DFT results

crystal; system; method; shortest W-Cu distance from the solute [Å]; Bader charge of the W solute [e]; Hirshfeld magnetic moment of the W solute [μB]; Voronoi volume of the W solute [Å³]
W at the Σ5 (310)[001] symmetric tilt grain boundary in fcc Cu; most stable site, one solute atom per 0.81 nm²; r2SCAN; 2.63; 0.66; 0.00; 14.3